First-principles data

CaCd4O5 in P-6m2 by r²SCAN → modulus of elasticity in shear 27 GPa, Young's modulus 76 GPa